Re3FeSi4 (R3); GGA-PBE; mean density of states in a window of roughly ±0.2 eV centred on EF: 0.587 states/eV per atom
Hf2ZrNbO8 (P-42m); GGA-PBE; calculated band gap: 0.00 eV